We ran r²SCAN on AlAgC4P2N2 (Cmm2) and found that its hole mass (harmonic mean over directions) is 2.213 m_e.
We ran r2SCAN+D3(BJ) on Pt3TeSe5 (R3) and found that its density of states within about 0.4 eV of the Fermi level is 0.245 states/eV per atom, its highest zone-centre vibration of the computed cell is 217.5 cm⁻¹ and its energy of mixing from PtSe2 and PtTe2 in the P-3m1 structure is 10.66 meV/atom.
When Mo2N (Pmmn) is calculated with r²SCAN, the phonon-limited resistivity at 300 K is 25.9 μΩ cm.
We ran r²SCAN on AlGa4As3N2 (C2) (remark: doubtful) and found that its static dielectric constant is 13.9.
We ran PBEsol on Ca4Bi2O (I4/mmm) (+4.5% shear strain between [001] and [110]) and found that its lowest optical phonon at the zone centre (negative if imaginary) is 59.47 cm⁻¹.
We ran LDA on In2PBi (I-42d) (remark: without LO-TO splitting) and found that its highest zone-center phonon is 310 cm⁻¹.
We ran r2SCAN+D3(BJ) on BiTaO4 (Cm) and found that its static dielectric constant is 19.7. Experiment gives BiTaO4 (phase not stated) a static permittivity of 43.5 (ceramic, at microwave frequency).
When BeH2 (I-42d) (-1.2% uniaxial strain along [100]) is calculated with r²SCAN, the calculated band gap is 5.08 eV.
When V2GaC (R-3m) is calculated with r²SCAN, the density is 6.403 g/cm³, the mean distance to the nearest neighbour is 2.185 Å, the lattice constant a is 2.919 Å, the lattice constant c is 19.36 Å and the mean distance from the V site to its 3 nearest neighbours is 2.006 Å. Experimentally, V2GaC (P63/mmc) has a density of 6.39 g/cm³ (theoretical density from lattice parameters).
When ZrSc4Zn (P4/mmm) is calculated with optB88-vdW, the density of states within about 0.2 eV of the Fermi level is 1.398 states/eV per atom.
When α-NaFeO2-type HfSrN2 (+1% biaxial strain in the (0001) plane) is calculated with PBEsol on HSE06 bands + SOC (remark: doubtful), the electron mobility at 300 K (mean over directions) is 256.3 cm²/(V s), the electron mobility at 300 K (in the strained plane, on average) is 255.3 cm²/(V s), the electron mobility at 300 K (normal to the strained plane) is 258.3 cm²/(V s), the hole mobility at 300 K (mean over directions) is 129.6 cm²/(V s), the hole mobility at 300 K (in the strained plane, on average) is 160.7 cm²/(V s) and the hole mobility at 300 K (normal to the strained plane) is 67.51 cm²/(V s).
When VSrNO2 (Ima2) is calculated with HSE06, the formation energy is -2.20 eV per atom.
When ordered Sr0.25Ca0.75S (P4/mmm) (+0.75% uniaxial strain along [110]) is calculated with r2SCAN+D3(BJ) (remark: without LO-TO splitting), the highest zone-center phonon is 297 cm⁻¹.
When GdNaSe2 (R-3m) (-0.8% biaxial strain in the (0001) plane) is calculated with PET-OMat-S (machine-learned potential), the lowest optical phonon at the zone centre (negative if imaginary) is 104.0 cm⁻¹.
When InBiS3 (R-3) is calculated with PBEsol, the elastic constant C33 is 92.78 GPa, the elastic constant C44 is 23.53 GPa, the highest zone-centre vibration of the computed cell is 308.6 cm⁻¹, the Poisson's ratio (Hill average) is 0.372, the longitudinal speed of sound in a polycrystal is 4.155 km/s and the transverse speed of sound in a polycrystal is 1.875 km/s.
We ran HSE06 on IrLiSe2 (P-3m1) and found that its calculated smallest direct gap is 1.809 eV.
We ran LDA on NaInO2 (R-3m) and found that its calculated band gap is 2.17 eV. Measurements on NaInO2 (R-3m) find a band gap of 3.9 eV (powder).
When Al4SrS7 (C2/c) (+1% uniaxial strain along [010]) is calculated with DD-RSH-CAM, the calculated smallest direct gap is 4.738 eV.
When ScCsS2 (P6_3/mmc) is calculated with r²SCAN (remark: without LO-TO splitting), the highest zone-center phonon is 363 cm⁻¹.
We ran AM05 on W3Ta2Hf (Amm2) (remark: doubtful: it includes the strain energy of another functional's geometry) and found that its formation energy is 0.04 eV per atom.
We ran PBEsol on In2Ga2PAs3 (R3m) (at 4 GPa) and found that its volume is 23.4 Å³ per atom.
We ran r2SCAN+D3(BJ)-ATM on Cd2SrRb2S4 (C2/m) (remark: doubtful: it includes the strain energy of another functional's geometry) and found that its formation energy is -1.45 eV per atom.
We ran r²SCAN on Pd2Cl5F3 (Cm) and found that its lowest optical phonon at the zone centre (negative if imaginary) is 68.22 cm⁻¹.
We ran r²SCAN on HfSe (P6_3/mmc) and found that its resistivity times mean free path, ρλ (in the basal plane) is 24.33 10⁻¹⁶ Ω m², its resistivity times mean free path, ρλ (along c) is 26.83 10⁻¹⁶ Ω m² and its energy relative to the P-6m2 structure is 133.8 meV/atom.